* BaBiSe3 [P212121]: r2SCAN+rVV10 E_above_hull 0.0 meV/atom, cohesive energy of the solid 3.80 eV atom⁻¹, ρ 6.40 g/cc, heat of formation with spin-orbit effects included -1.178 eV atom⁻¹
* FeCoP₂ [Pmn2₁]: DFT-r2SCAN electronic DOS at the Fermi energy 0.24 per eV per atom